With r2SCAN meta-GGA, we obtain for rhombohedral Hg2Zr5N4 (space group R-3m, #166) a N(EF) of 0.29 per eV per atom.